## NaO(11-20) slab in No. 194, 7.4 Å slab
HSE06 results
ionization potential (IP): 3.8 eV